α-cristobalite SiO2(101) with 4.9 single silanols per nm², band of the bend of CH bonded to two C and Hf (mixed with the C-C stretch of CH bonded to two C and Hf; the 3rd highest in wavenumber of 5 such; 2 modes per cell) at the reacting site before the step O-Hf(C5H5)(OH)2* + H2O → O-Hf(OH)3* + CpH (earlier: HfCp(NMe2)3 binds at O-H and loses NMe2 as HNMe2, then H2O replaces the grafted group's NMe2 with OH, releasing HNMe2 (twice)), 1.6 nm² cell | rev-vdW-DF2 (remark: such values missed their lab check in r2SCAN+rVV10) | intensity-weighted average harmonic wavenumber 1005 cm^-1